First-principles data

Task: estimate the r²SCAN+rVV10 result for a free-standing (10-10) film of 6 cation layers cut from wurtzite (P63mc) AlN (3×2 cell, bare, doped with 1 Ga for Al per 92 Å² cell, dopants in the outermost cation layer) (remark: not checked against measurements).
Answer: solution energy (taking up wurtzite GaN and giving off wurtzite AlN) -0.295 eV per Ga and doping-induced change in the vacuum level difference (dopant-side surface minus opposite surface) 0.04 eV

Task: estimate the LDA on r²SCAN+rVV10 geometries result for an isolated slab with 6 metal-atom layers built from bulk P42/nmc Hf$_{0.5}$Zr$_{0.5}$O$_2$ in the (101) orientation (indexed on a 3.6 × 3.6 × 5.2 Å cell, Hf and Zr in alternate planes, bare, doped with 2 Ga for Hf and 1 O vacancy per 45 Å² cell, dopants in the second cation layer) (remark: not checked against measurements; the doped film is only metastable).
Answer: Ga solution energy with β-Ga$_2$O$_3$ as the Ga source and monoclinic HfO$_2$ as the sink 0.565 eV per Ga and doping-induced change in the vacuum level difference (dopant-side surface minus opposite surface) -0.75 eV